Calculated properties

[DFT-PBE] monoclinic Co4NiSi10 [C2/m], -1.2% uniaxial strain along [010]: density of states within about 0.4 eV of the Fermi level = 0.288 states/eV per atom, energy relative to the unstrained cell = 1.124 meV/atom, uniaxial stress, positive in tension = -2.327 GPa
[LAK] Si8C5Ge3 [Cm], +2.4% uniaxial strain along [001]: density of states within about 0.4 eV of the Fermi level = 0.097 states/eV per atom